Simulation summary

crystal	space group	functional	remark	mixing enthalpy with respect to R-3m Ba3Nb2O8 and R-3m Sr3Nb2O8 [meV atom⁻¹]
Ba1 Nb2 O8 Sr2	No. 160	DFT (PBEsol)	doubtful: the cell and its end members may not have kept one structure	15.84